Task: estimate the DFT-r2SCAN result for a Ga atom (bonded to 4 O at 1.83 to 1.88 Å) (the lower in coupling of 2 such) in non-crystalline InGaZnO₄ formed by cooling at 3 kelvin per picosecond (no defects, quench #7) (remark: such values missed their lab check; a learned potential made the glass).
Answer: quadrupole coupling C_Q of ⁷¹Ga -6.0 MHz and field-gradient asymmetry η 0.85